Compound, Space group, System, Theory, Remark, Result, measured
cubic CaCoO3, -, under an applied pressure of 8 GPa, DFT-PBEsol, -, cell volume per atom 9.8 Å^3/atom, -
ZrRuCo5Ge6, "Cmm2, No. 35", under biaxial strain of -1.5% in the (010) plane, DFT-PBE, -, electronic DOS in a window of about ±0.4 eV centered on the Fermi energy 0.714 states/eV per atom, -
Zr2FePd3, "R-3m, No. 166", -, DFT-PBEsol, -, net magnetization 0.27 μB per atom, -
GaAlAsSb, "R3m, No. 160", under biaxial strain of -3% in the (0001) plane, HSE06@PBE, -, calculated electronic band gap 0.69 eV, -
cadmium tin nitride, "R3m, No. 160", -, DFT (LDA), -, electronic DOS in a window of about ±0.2 eV centered on the Fermi energy 0.159 states/eV per atom; average Fermi velocity 1.906 10⁵ m/s, -
chromium thiobromide, "Pmmn, No. 59", -, DFT-r2SCAN, doubtful: it includes the strain energy of another functional's geometry, ΔEf -1.16 eV atom⁻¹, -
B27 titanium monosilicide, -, -, DFT (LDA), -, cell volume per atom 14.2 Å^3/atom, -
zinc-blende HfC, F-43m, +1.2% uniaxial strain along [111], AM05, -, calculated Eg^dir 0.198 eV, -
Zn2Mn3O5, "I4/mmm, No. 139", -, MACE-MPA-0 (machine-learned potential), -, stiffness matrix element C44 68.60 GPa, -
Zn2NBr, -, "2D sheet, strained -1% along both in-plane axes", PET-OMat-S (machine-learned potential), -, lowest Γ-point phonon frequency excluding acoustic modes (imaginary reported as negative) 68.95 1/cm, -
Th, Fm-3m, started as I4/mmm, DFT-r2SCAN, -, bulk modulus K 54 GPa, bulk modulus 58.1 GPa (0 K)
GeTiO3, "Pm-3m, No. 221", -, DFT-PBE, doubtful, orientationally averaged effective hole mass (harmonic average) 1.486 m0, -